crystal; space group; case; theory; remark; mean outward relaxation of the nearest neighbours around the defect [Å]; maximum host-atom displacement [Å]
monoclinic lutetium titanate (Lu2Ti2O7); C2/m, #12; neutral oxygen vacancy defect (3-fold site), 33-atom supercell; HSE06; -; 0.022; 0.110
G-phase Ti6Ni7Al16; -; neutral nickel vacancy defect (site 1 of 2), 29-atom supercell; r2SCAN; -; -0.044; 0.044
rhombohedral Ba5 Li1 Nb4 O15; R-3m, #166; neutral oxygen vacancy defect (site 1 of 3), 25-atom supercell; r2SCAN; -; 0.064; 0.094
tetragonal lithium strontium orthosilicate (Li2SrSiO4); I-42m, #121; neutral lithium vacancy defect, 32-atom supercell; r2SCAN; -; 0.197; 0.198
triclinic C3 N5 Ti8; P-1, #2; neutral nitrogen vacancy defect (site 1 of 3), 32-atom supercell; r2SCAN; -; 0.061; 0.072
trigonal Ag2 Fe1 O8 Rb1 V2; P-3, #147; neutral rubidium antisite on the silver site, 42-atom supercell; r2SCAN; not the ground state; 0.240; 0.281
tetragonal Cd4 Pt2 Sr1; P42/mnm, #136; neutral strontium vacancy defect, 28-atom supercell; r2SCAN; -; -0.006; 0.107
triclinic Ge1 Nb4 Se8; P-1, #2; neutral germanium antisite on the niobium site (site 1 of 2), 26-atom supercell; r²SCAN+rVV10; -; 0.068; 0.322
trigonal Al3 Ni2 Ru1; P-3m1, #164; neutral aluminum vacancy defect (next to 5 Ni and 3 Ru), 36-atom supercell; r2SCAN; -; -0.034; 0.099
tetragonal Al5 Co2 Ir1 Ni2; P4mm, #99; neutral cobalt antisite on the iridium site, 40-atom supercell; r2SCAN; -; -0.028; 0.051
orthorhombic Cd6 S5 Se1; C222, #21; neutral selenium antisite on the sulfur site (site 2 of 3), 24-atom supercell; r2SCAN; -; 0.080; 0.085
In5AlAs6; P-1; neutral As-on-Al antisite, 48-atom cell; r2SCAN; -; 0.049; 0.068
Pb2ZrTiO6; Cm; neutral O vacancy (next to 1 Pb, 1 Ti and 1 Zr), 40-atom cell; HSE06; -; -0.015; 0.281
monoclinic Ge7 Si6 Sn3; Cm, #8; neutral germanium antisite on the silicon site (site 6 of 6), 48-atom supercell; r2SCAN; -; 0.040; 0.040
monoclinic Ge1 Lu2 O7 Si1; Cm, #8; neutral oxygen vacancy defect (site 2 of 5), 33-atom supercell; HSE06; -; 0.039; 0.785
tetragonal Co3 Sc1 Ti2; P4/mmm, #123; neutral cobalt antisite on the titanium site, 24-atom supercell; r2SCAN; doubtful; -0.017; 0.090